Calculated properties

According to RPBE, Pb5SSe2Te2 (R3m) (remark: doubtful: it includes the strain energy of another functional's geometry) has a formation energy of -0.45 eV/atom.
According to PBE+D3(BJ), a nanosheet of PtPdS₄ (P2/m) (1 layer thick) has a formation energy of -0.25 eV/atom.
According to DFT (PBE), Ge₂SnSiO₈ (P1) has a formation energy of -1.68 eV/atom.
According to MACE-MPA-0 (machine-learned potential), NbTa₂TiO₈ (P1̄) has a formation energy of -2.85 eV/atom.
At the SevenNet-0 (machine-learned potential) level, YLu3O6 (R3) shows a formation energy of -3.59 eV/atom.
At the DFT (PBEsol) level, SnHf₂SiO₈ (Pmmm) (remark: doubtful: it includes the strain energy of another functional's geometry) shows a formation energy of -2.71 eV/atom.
According to DFT-LDA, a nanosheet of lead dibromide (R3̄m) (1 layer thick) (remark: doubtful: it includes the strain energy of another functional's geometry) has a formation energy of -1.07 eV/atom.
At the PET-OMAD-S (machine-learned potential) level, SiMoN₂H₄ (Amm2) (remark: doubtful: it includes the strain energy of another functional's geometry) shows a formation energy of 0.04 eV/atom.